Computed values

PBE gives an aluminum atom occupying a silicon lattice site (site 2 of 3) in SiO₂ (C2) (substitution level 1/8) (remark: doubtful) a substitution energy of 2.50 eV.
LDA gives the (110) facet of SrCaPBr (P4/mmm) (12.3-Å-thick slab) (remark: doubtful: it includes the strain energy of another functional's geometry) a γ_surf of 0.41 J m⁻².
PBEsol predicts that the (100) facet of RuCoGeSi (P2₁) (9.3-Å-thick slab) has an E_vac − EF of 4.54 eV.
SevenNet-l3i5 (machine-learned potential) predicts that ordered In₀.₅Ga₀.₅Sb (P3m1) has a V/N of 33.2 A^3/atom.
PBE gives a 2D form of AlN (P6̄m2) (layer count 3) an electron affinity (EA) of 2.67 eV. Experimentally, AlN (phase not stated) has an electron affinity of 1.9 eV (clean surface, approximate).
HSE06 gives ordered Ga₀.₂₅Al₀.₇₅As (Amm2) a theoretical electronic band gap of 1.98 eV. In experiments on Ga0.25Al0.75As (alloy, F-43m), the band gap is 2.0 eV (300 K, indirect, Schottky barrier photoresponse).
MACE-MPA-0 (machine-learned potential) predicts that ordered Hf₀.₂₅Zr₀.₂₅Ti₀.₅O₂ (C222) (remark: doubtful: the cell and its end members may not have kept one structure) has an alloy formation enthalpy from the I4̄m2 parent compounds HfTiO₄ and ZrTiO₄ of 1.881 meV atom⁻¹.
AM05 gives Ba2HfZrSO5 (Imma) a CBM effective mass of 0.51 m_e.
r2SCAN predicts that Cl substituting for C (next to 6 Ta) in Ta3TiC4 (Pm-3m) (1 in 16) has a density of states within about 0.4 eV of the Fermi energy of 0.288 states/eV per atom.
PBEsol predicts that the (001) facet of MnP-type CrP (Pnma) (8.8-Å-thick slab) (remark: doubtful) has an average nearest-neighbour interatomic distance of 2.277 Å, an extent of the slab's atomic coordinates along the surface normal of 7.963 Å and a minimum interatomic distance of 2.251 Å.
r2SCAN+D3(BJ) gives an arsenic atom occupying a selenium lattice site (site 1 of 4) in SnPtS₂Se₂ (P3m1) (substitution level 1/12) an a of 3.696 Å, a c-axis length of 22.59 Å, a mean dopant-site bond length (CN = 3) of 2.441 Å and a per-atom volume change ΔV/V0 of -1.219 %.
rVV10 gives ordered WTaS₁.₅Te₁.₅Se (P3m1) a density of states within about 0.4 eV of the Fermi energy of 0.495 states/eV per atom and an alloy formation enthalpy from the P3m1 parent compounds W₂Ta₂S₃Se₅ and W₂Ta₂S₃Te₅ of 9.736 meV atom⁻¹.